crystal	space group	theory	result
Sr3Ca	Pm-3m, cubic	r²SCAN	mean atoms-in-molecules (AIM) basin volume for Sr 44.5 Å^3; mean atoms-in-molecules (AIM) basin volume for Ca 79.3 Å^3
Sc2HfTe4	C2/m, monoclinic	r²SCAN+rVV10	reflectivity (450 nm) 35 %; reflectivity (550 nm) 32 %; reflectivity (633 nm) 30 %; reflectivity (650 nm) 30 %
ScFeC	C2/m, monoclinic	r²SCAN	EFG tensor eigenvalue V_zz for Sc 2.33 ×10²¹ V/m²; asymmetry parameter η of the Sc EFG tensor 0.24; abs(C_Q) for Sc 12.4 MHz; maximum scandium nuclear quadrupole resonance (NQR) frequency 2.64 MHz; EFG tensor eigenvalue V_zz for Fe -2.71 ×10²¹ V/m²; asymmetry parameter η of the Fe EFG tensor 0.88
Sc3WB7	Cmcm, orthorhombic	r²SCAN	partial DOS of Sc 3d states at E_F per eV and Sc atom 0.19; partial DOS of W 5d states at E_F per eV and W atom 0.26; partial DOS of B 2p states at E_F per eV and B atom 0.047
LaNiAuAl5	Imm2, orthorhombic	r²SCAN	single-crystal elastic constant C44 51.5 GPa; single-crystal elastic constant C55 63.9 GPa; single-crystal elastic constant C66 77.2 GPa
Y5InTe4	I4/m, tetragonal	r²SCAN+rVV10	mean atoms-in-molecules (AIM) basin volume for Y 17.4 Å^3; mean atoms-in-molecules (AIM) basin volume for In 41.6 Å^3; mean atoms-in-molecules (AIM) basin volume for Te 40.9 Å^3
Sc2Pd6Ga	R-3m, rhombohedral	r²SCAN	electronic DOS at the Fermi energy 0.31 per eV per atom
CaPtGe2	Immm, orthorhombic	r²SCAN	Pt 5d PDOS per atom integrated over occupied states 9.0; band center ε_5d − E_F of occupied Pt states -4.02 eV; Ge 4s PDOS per atom integrated over occupied states 1.5; band center ε_4s − E_F of occupied Ge states -8.76 eV; Ge 4p PDOS per atom integrated over occupied states 3.0; band center ε_4p − E_F of occupied Ge states -3.30 eV
PrCo8P5	Pmmn	r²SCAN	Pr 5d PDOS per atom integrated over occupied states 2.4; band center ε_5d − E_F of occupied Pr states -3.42 eV; Co 3d PDOS per atom integrated over occupied states 7.9; band center ε_3d − E_F of occupied Co states -2.41 eV; P 3p PDOS per atom integrated over occupied states 3.7; band center ε_3p − E_F of occupied P states -5.59 eV
Pd4Cu7Ag	P-1, triclinic	r²SCAN	electronic DOS at the Fermi energy 0.31 per eV per atom
IrB3	P-6m2, hexagonal	r²SCAN	ε″ (interband, 0.5 eV) 42; ε″ (interband, 0.75 eV) 16; ε″ (interband, 1 eV) 7.3; ε″ (interband, 1.25 eV) 5.4; ε″ (interband, 1.5 eV) 4.5; ε″ (interband, 2 eV) 4.8
NaLi2NpI6	R3, rhombohedral	r²SCAN+rVV10 shifted to the HSE06 gap	refractive index in the long-wavelength limit 1.92; high-frequency dielectric constant ε_∞ 3.70; RI at 589 nm 1.97; long-wavelength Δn 0.015; birefringence value (Δn) at λ = 589 nm 0.021; reciprocal dispersive power 27
C17H13NO5	P-1, triclinic	r²SCAN+rVV10	N 2p PDOS per atom integrated over occupied states 3.6; N 2p-band center vs. VBM (occupied states) -4.18 eV
Cu6Au2Al	C2/m, monoclinic	r²SCAN	partial DOS of Cu 3d states at E_F per eV and Cu atom 0.086; partial DOS of Au 5d states at E_F per eV and Au atom 0.074; partial DOS of Al 3p states at E_F per eV and Al atom 0.40
RaSnS3	Pnma, orthorhombic	r²SCAN+rVV10	EFG tensor eigenvalue V_zz for Ra -20.7 ×10²¹ V/m²; asymmetry parameter η of the Ra EFG tensor 0.50; EFG tensor eigenvalue V_zz for Sn -9.36 ×10²¹ V/m²; asymmetry parameter η of the Sn EFG tensor 0.45
LaZnSnH	P4/nmm, tetragonal	r²SCAN	optical dielectric constant (real part, 633 nm) 9.2; imaginary relative permittivity (2nk) at 633 nm 21
EuSn2Br6	R-3m, rhombohedral	r²SCAN+rVV10	shortest Eu–Br distance 3.00 angstrom; shortest Sn–Br distance 3.00 angstrom
ZnNiP2O7	P-1	HSE06	calculated electronic band gap 5.08 eV
Mg2Rh3Si	Cmmm, orthorhombic	r²SCAN	mean atoms-in-molecules (AIM) basin volume for Mg 5.0 Å^3; mean atoms-in-molecules (AIM) basin volume for Rh 20.6 Å^3; mean atoms-in-molecules (AIM) basin volume for Si 10.9 Å^3
BaRhF5	P212121	r²SCAN	mean atoms-in-molecules (AIM) basin volume for Ba 23.0 Å^3; mean atoms-in-molecules (AIM) basin volume for Rh 11.7 Å^3; mean atoms-in-molecules (AIM) basin volume for F 12.9 Å^3
Ba2CuGa3	Pmm2, orthorhombic	r²SCAN	EFG tensor eigenvalue V_zz for Cu 5.03 ×10²¹ V/m²; asymmetry parameter η of the Cu EFG tensor 0.52; abs(C_Q) for Cu 26.7 MHz; maximum copper nuclear quadrupole resonance (NQR) frequency 14.0 MHz
TlReF6	C2/m, monoclinic	r²SCAN	width of the fully spin-polarized energy window below the VBM 2.15 eV; conduction band edge splitting ΔE_c between spin channels 0.83 eV
Rb3LaEr2Te6	C2/m, monoclinic	r²SCAN+rVV10	EFG tensor eigenvalue V_zz for La 2.32 ×10²¹ V/m²; asymmetry parameter η of the La EFG tensor 0.12; abs(C_Q) for La 11.5 MHz; maximum lanthanum nuclear quadrupole resonance (NQR) frequency 2.47 MHz
Na3V3O8	C2/m, monoclinic	r²SCAN+U shifted to the HSE06 gap	refractive index in the long-wavelength limit 1.97; high-frequency dielectric constant ε_∞ 3.86; RI at 589 nm 2.04; long-wavelength Δn 0.020; birefringence value (Δn) at λ = 589 nm 0.035; reciprocal dispersive power 18
GaAl2CrS6	C2/c, monoclinic	r²SCAN	electron mass 9° off the c-axis 1.1 m₀; effective electron mass in the b direction 1.6 m₀; conduction-band effective mass 9° off the bc-plane normal 2.0 m₀
TiFe5	Cmmm, orthorhombic	r²SCAN	electronic DOS at the Fermi energy 0.65 per eV per atom
Hf3Ti2In	Cmmm, orthorhombic	r²SCAN	modulus of elasticity in shear 36.5 GPa; Young's modulus E 98.1 GPa; Poisson ratio 0.34; volumetric mass density 10 g/cm³; bulk modulus (K) 104 GPa; universal elastic anisotropy index 3.2
SrCo2GeN	Cmcm, orthorhombic	r²SCAN	bulk modulus B 108 GPa
CaMgIn	P4/nmm, tetragonal	r²SCAN	ε″ (interband, 3 eV) 7.6; ε″ (interband, 5 eV) 3.7
K3MgBr5	I4/mcm	r²SCAN+rVV10	electron density-of-states effective mass 0.36 m₀; conduction band effective density of states N_c at room temperature 5.4e+18 per cm³; ΔE to next CB 1.70 eV; m_h* 2.6 m₀; m_h* (DOS) 2.2 m₀; effective density of states in the valence band at room temperature 8.2e+19 per cm³
Fr4Ca3Br10	I4/mmm, tetragonal	HSE06	calculated minimum vertical gap between the valence and conduction bands 5.56 eV; calculated SOC-corrected band gap 5.29 eV; calculated direct band gap with SOC 5.34 eV
CaLa2AlN	P4/mmm	r²SCAN+rVV10	modulus of elasticity in shear 45.5 GPa; Young's modulus E 111 GPa; Poisson ratio 0.22; volumetric mass density 4.71 g/cm³; bulk modulus (K) 66.3 GPa; universal elastic anisotropy index 0.04